Simulation summary

DFT-PBEsol gives Mn2Ga [I4/mmm] an electronic density of states near the Fermi level (within about 0.4 eV) of 0.904 states/eV per atom.

DFT-HSE06 predicts that a neutral Sr vacancy defect (9-fold site) in BaSr3Pd [I4mm] (25-atom cell, from the pure elements) (remark: doubtful: it includes the strain energy of another functional's geometry) has a formation energy of 1.19 eV.

PET-OMAD-S (machine-learned potential) predicts that Zr incorporated on the Ti sublattice (site 3 of 3) in MgTi5N6 [C2/m] (1 in 15) has a ΔE_sub of 0.48 eV.

DFT (LDA) gives the (001) surface of CoS2Cl2 [C2/m] (20.9 Å film) (remark: doubtful: it includes the strain energy of another functional's geometry) a surface formation energy of 0.46 J/m².

DFT-PBEsol gives a (10-10) surface slab of LaRhGa (about 12 Å thick (on the ordered crystal's own axes), with Y for the outermost La) a calculated energy gap of 0.00 eV.

BEEF-vdW gives the (111) face of Rb2PdF6 [Fm-3m] (19.8 Å film) (remark: doubtful: it includes the strain energy of another functional's geometry) a surface formation energy of 0.18 J/m².

SG4 gives Hf4ZrC2N3 [I4mm] an electronic density of states near the Fermi level (within about 0.4 eV) of 0.254 states/eV per atom.

DFT-HSE06 gives MnFe6Pt2Ni [P4mm] an electronic density of states near the Fermi level (within about 0.4 eV) of 0.424 states/eV per atom, a spin polarization near the Fermi level of -46.71 % and a highest spin magnetic moment among all atomic sites of 3.968 Bohr magnetons.